Computed values

We ran r2SCAN+SOC on ordered GaP0.8As0.2 (space group R-3m, No. 166) (cell parameters taken from In5P4As) (remark: doubtful) and found that its mean density of states in a window of roughly ±0.2 eV centred on EF is 0.418 states/eV per atom.